Simulation summary

Compound, Space group, Method, Result
SrCa2Rh3O8, R3m, HSE06, calculated direct gap Eg^dir 0.14 eV
As2Hg, "P-3m1, No. 164", HSE06, calculated direct gap Eg^dir 1.31 eV; calculated SOC-corrected band gap 0.27 eV; calculated smallest direct gap including spin–orbit coupling (SOC) 1.25 eV
KNa2NpO5, Immm, HSE06, calculated direct gap Eg^dir 3.24 eV; calculated SOC-corrected band gap 2.66 eV; calculated smallest direct gap including spin–orbit coupling (SOC) 2.82 eV
Ge2K2O6Th, "C2/m, No. 12", HSE06, calculated direct gap Eg^dir 5.53 eV; calculated SOC-corrected band gap 5.27 eV; calculated smallest direct gap including spin–orbit coupling (SOC) 5.49 eV